DFT results

## HfRh2Ga (#123)
r2SCAN meta-GGA results
lattice parameter along the a axis: 4.186 Å
cell parameter along the c axis: 3.499 Å

## Y3Pd2Si3 (#11), neutral Si monovacancy (V_Si) (4-fold site), 32 atoms/cell
r2SCAN meta-GGA results
average outward movement of the atoms coordinating the defect site: 0.112 Å
maximum host-atom displacement: 0.188 Å

## Ti4MoCu3 (P4/mmm)
PBEsol+DMFT results
largest long-lived d-shell local moment in the paramagnetic state: 0.607 Bohr magnetons
largest unscreened (instantaneous) d-shell local moment: 1.747 Bohr magnetons

## CaAuInGa (C2/m), (100) surface, 5.2 Å film
HSE06 hybrid DFT results
density of states within about 0.2 eV of the Fermi energy: 0.445 states/eV per atom

## MnFeSi (#156), neutral Mn monovacancy (V_Mn) (8-fold site), 36 atoms/cell
r2SCAN meta-GGA results
remark: not the ground state; doubtful: the moment doesn't fit the electron count, so bands are partly filled on this k-mesh
calculated occupied-unoccupied gap: 0.000 eV

## FeIr7 (#139), Ru incorporated on the Fe sublattice (Ru_Fe), 1/4 substitution
DFT-LDA results
remark: doubtful: it includes the strain energy of another functional's geometry
substitution energy: 0.14 eV

## Au2In (Cmc21), Ge substituting for In, 1 in 12
HSE06 hybrid DFT results
substitution energy: 0.89 eV

## Ti3VC2Sb2 (#156)
OFR2 results
density of states within about 0.2 eV of the Fermi energy: 0.505 states/eV per atom

## SnPbGe4Si10 (#38)
mBJ results
harmonic mean of the directional hole effective masses: 0.196 m_0
50th-percentile optical transition energy: 3.949 eV

## Sr2AuAg3Al4 (#21), Si incorporated on the Al sublattice (Si_Al) (site 2 of 3), 1/12 substitution
HISS results
density of states within about 0.4 eV of the Fermi energy: 0.358 states/eV per atom

## RbC2O2 (#2), Si incorporated on the C sublattice (Si_C), 1/12 substitution
GGA-PBEsol results
remark: doubtful: it relaxed to a cell whose proportions differ from the given one's by over 8%
substitution energy: 0.07 eV

## SrAgTaS4 (#11)
GAM results
remark: doubtful
effective mass of electrons: 1.94 m_0

## ordered Hf0.5Ti0.5Ag (#99), Mo incorporated on the Hf sublattice (Mo_Hf), 1/8 substitution
r2SCAN+D3(BJ)-ATM+SOC results
density of states within about 0.4 eV of the Fermi energy: 0.577 states/eV per atom

## Y3PdZn3Ge2 (#189), (10-10)-oriented surface, 11.8 Å thick layer
r2SCAN meta-GGA results
⟨dNN⟩: 2.715 Å
film thickness t from the outermost nuclear positions: 10.76 Å
minimum nearest-neighbour distance: 2.623 Å

## ordered Mg2Si0.25Sn0.75 (#221), (111)-oriented surface, 7.7 Å thick layer
HSE06 hybrid DFT results
⟨dNN⟩: 2.766 Å
film thickness t from the outermost nuclear positions: 5.281 Å
minimum nearest-neighbour distance: 2.688 Å

## AgZnInSe3 (#8), (010)-oriented surface, 8.3 Å thick layer
GGA-PBEsol results
CBM depth below vacuum: 4.36 eV

## TlGeF2Br (#11), free-standing 2D crystal, 3L
HSE06 hybrid DFT results
ionization potential: 6.38 eV

## Ga2SSeTe (#8), (010)-oriented surface, 3.9 Å thick layer
MS1 results
CBM depth below vacuum: 3.35 eV

## Y2Fe3Si (#194), (10-10)-oriented surface, 13.2 Å thick layer
HSE06 hybrid DFT results
remark: doubtful: it includes the strain energy of another functional's geometry
surface formation energy: 0.98 J m⁻²

## CaBe2N2 (#140), (100)-oriented surface, 11.1 Å thick layer
HSE06 hybrid DFT results
calculated Eg: 3.20 eV

## CaZrFe4Si4 (#123), neutral Zr monovacancy (V_Zr), 40 atoms/cell
HSE06 hybrid DFT results
spin polarisation near the Fermi level: -20.54 %
max. atomic spin moment ms: 1.455 Bohr magnetons

## GeSb2Te4 (#160)
HSE06 hybrid DFT results
calculated largest spacing between adjacent energy levels near the Fermi level: 0.423 eV
calculated occupied-unoccupied gap: 0.423 eV

## ZrWGe (#62), (100)-oriented surface, 14.0 Å thick layer
HSE06 hybrid DFT results
density of states within about 0.2 eV of the Fermi energy: 0.422 states/eV per atom

## Sc6O5 (C2/m), (010) surface, 14.1 Å film
r2SCAN meta-GGA results
⟨dNN⟩: 2.179 Å
film thickness t from the outermost nuclear positions: 12.81 Å
minimum nearest-neighbour distance: 2.067 Å